Calculated properties

Calculations on NH adsorbed on α-cristobalite SiO2(101) with 4.9 single silanols per nm² (coverage 0.61 per nm², reacted: NH2 (with H from the surface, on O)) with RPBE-D3//r²SCAN+rVV10 (remark: the same calculation in r2SCAN+rVV10 missed its lab check; other products may be lower) yield an E_ads for reactive adsorption from the gas phase (negative if exothermic) of -1.96 eV.
With vdW-DF2, we obtain for NbCl5 on Ir(111) with one fcc-hollow O per four surface Ir atoms in a (2×2) arrangement (coverage 0.98 per nm², reacted: split into NbCl4 (on Ir and O) and Cl (on Ir), 1 Nb-Cl bond opened) (remark: not checked against measurements; other products may be lower) an E_ads for reactive adsorption from the gas phase (negative if exothermic) of -1.77 eV.
Calculations on Sn(NMe2)4 adsorbed on bare RuAl(110) (coverage 1.00 per nm², reacted: split into SnC6H18N3 (on Al and Ru) and C2H6N (on Al and Ru), 1 Sn-N bond opened) with vdW-DF2 (remark: the same calculation in r2SCAN+rVV10 missed its lab check; other products may be lower) yield an E_ads for reactive adsorption from the gas phase (negative if exothermic) of -2.94 eV.
With rev-vdW-DF2//r²SCAN+rVV10, we obtain for Ta(NtBu)(NEt2)3 adsorbed on Si(100)-(2×1), with one OH and one H on each dimer, and every OH on the same side of the row (coverage 0.42 per nm², reacted: TaC16H40N4 (with H from the surface, on O)) (remark: not checked against measurements; other products may be lower) an E_ads for reactive adsorption from the gas phase (negative if exothermic) of -1.82 eV.
With HSE06-D3//r²SCAN+rVV10, we obtain for AlMe3 adsorbed on amorphous Al2O3 with 7.2 OH per nm² (coverage 0.90 per nm², reacted: split into AlC2H6 (on O) and CH3 (on Al), 1 Al-C bond opened) (remark: not checked against measurements; one small patch, and a learned potential made the glass; counts from the monomer, though the vapour can be largely dimers; the surface is metastable, as it has a lower form; other products may be lower) an E_ads for reactive adsorption from the gas phase (negative if exothermic) of -1.95 eV.
Calculations on SiBr4 adsorbed on amorphous HfO2 with 6.7 OH per nm² (coverage 0.84 per nm², reacted: split into SiBr3 (on O) and Br (on Hf), 1 Br-Si bond opened) with rev-vdW-DF2//r²SCAN+rVV10 (remark: not checked against measurements; one small patch, and a learned potential made the glass; other products may be lower) yield an E_ads for reactive adsorption from the gas phase (negative if exothermic) of -2.06 eV.
With ωB97M-V//r²SCAN+rVV10, we obtain for adsorbed Cl2 on the hydroxylated (-111) surface of monoclinic ZrO2, with 4.5 bridging OH groups per nm² (coverage 0.75 per nm², reacted: split into Cl (on Zr) and OHCl (with OH from the surface, on Zr), 1 Cl-Cl bond opened) (remark: not checked against measurements; other products may be lower) an E_ads for reactive adsorption from the gas phase (negative if exothermic) of -0.87 eV.
Calculations on Zr(NMe2)4 adsorbed on hydroxylated anatase TiO2(001), with 4.7 terminal OH per nm² (coverage 0.78 per nm², reacted: ZrC8H26N4 (with H2 from the surface, on O)) with ωB97M-V//r²SCAN+rVV10 (remark: not checked against measurements; the real surface's reconstruction is left out; other products may be lower) yield an E_ads for reactive adsorption from the gas phase (negative if exothermic) of -3.89 eV.